Simulation summary

Within r2SCAN, a Ga vacancy with added 3 H near the interface of amorphous SiO2 on amorphous InGaZnO4 (model 2) (2.4 Å into the amorphous InGaZnO4 from interface 1) (remark: one site in one model; shallow levels aren't counted; includes a wider rearrangement of the stack) is found to have a thermodynamically stable charge state with E$_F$ at the valence band maximum of amorphous InGaZnO$_4$ of 4 e and a stable charge state at the CBM of amorphous InGaZnO$_4$ of 0.00 e.
Within HISS, near-interfacial V_O defect with one H atom added, a-Al$_2$O$_3$ on a-InGaZnO$_4$ (at a depth of 1.6 Å in amorphous InGaZnO$_4$ from interface 2) (remark: one site in one model; shallow levels aren't counted; the passivant doesn't stay bonded at the defect; includes a wider rearrangement of the stack; its depth differs with its charge) is found to have a thermodynamically stable charge state with E$_F$ at the valence band maximum of amorphous InGaZnO$_4$ of 3 e and a stable charge state at the CBM of amorphous InGaZnO$_4$ of 1 e.